When Pa3SbN4 (P4/mmm) is calculated with r2SCAN, the ΔEf is -1.87 eV per atom.
When ZnBeTe2 (Pna21) is calculated with r2SCAN+rVV10, the modulus of elasticity in shear is 33 GPa and the Young's modulus is 82 GPa.
When the (11-20) surface of Ti2W (P-3m1) is calculated with r2SCAN, the specific surface energy is 2.33 J/m2.
We ran r2SCAN on the (013) Th2MoTc2CoSi4 surface (Ibam) and found that its specific surface energy is 1.74 J/m2.
When CoCuAl2 (Fm-3m) is calculated with r2SCAN, the calculated energy band gap is 0.00 eV.
We ran r2SCAN on Ni2GaSi3 (Pn-3m) and found that its mean atomic volume is 13.3 Å3/atom.
We ran r2SCANh on Li5Zn2N3 (R-3m) and found that its calculated energy band gap is 1.74 eV.
When a neutral vacancy on the selenium sublattice (V_Se) in K3Sc3PoSe5 (P21/m) is calculated with r2SCAN, the net magnetic moment of the vacancy supercell relative to the pristine supercell is 1.01 μ_B.
We ran r2SCAN on potassium metagallate (I-42d) and found that its modulus of elasticity in shear is 31 GPa and its Young's modulus is 80 GPa.
We ran HSE06 on AgAu3Sc4O8 (Pmma) and found that its calculated energy band gap is 3.11 eV.
We ran optB86b-vdW on AgAu7(SeO3)8 (P-1) and found that its ρ_calc is 6.65 g/cc and its formation energy with respect to competing phases is 45 meV atom⁻¹.
When the (110) Pt4Be surface (I4/m) is calculated with r2SCAN, the specific surface energy is 1.59 J/m2.
We ran r2SCAN on Ba2Mg5Ag5 (Pmmm) and found that its magnetic moment per atom is 0.00 μB per atom.
When MgGe3O7 (P-1) is calculated with HSE06, the calculated energy band gap is 3.99 eV.
We ran r2SCAN on the (101) Au2SiO3 surface (C2/c) and found that its specific surface energy is 0.65 J/m2.
We ran HSE06 on wurtzite copper(I) chloride and found that its calculated energy band gap is 2.49 eV. In experiments on CuCl (F-43m), the band gap is 3.4 eV (0 K).
When BaSrCa5Bi2SiO6 (Cmcm) is calculated with PBEsol, the modulus of elasticity in shear is 31 GPa and the Young's modulus is 79 GPa.
We ran r2SCAN on NaCuSnTeSe (Pnma) and found that its ρ_calc is 5.36 g/cc, its formation energy with respect to competing phases is 64 meV atom⁻¹ and its cohesive energy of the solid is 3.12 eV per atom.
When Y5Co4Al3 (Pm) is calculated with r2SCAN, the calculated energy band gap is 0.00 eV.
We ran r2SCAN+U on the (01-12) surface of Ba3NiTa2O9 (P-3m1) and found that its E_vac − E_VBM is 5.70 eV.
We ran r2SCAN+rVV10 on LuSbSe3 (C2/c) and found that its calculated energy band gap is 1.36 eV.
When the (102) surface of KNbTeO6 (P41) is calculated with r2SCAN (remark: may be polar), the specific surface energy is 1.00 J/m2.
When CmSi62P (R3m) is calculated with HSE06, the calculated energy band gap is 0.79 eV.
We ran r2SCAN on LaPt (P63/mmc) and found that its ρ_calc is 10.42 g/cc, its formation energy with respect to competing phases is 54 meV atom⁻¹, its cohesive energy of the solid is 6.02 eV per atom and its DOS(EF) is 0.57 per eV per atom.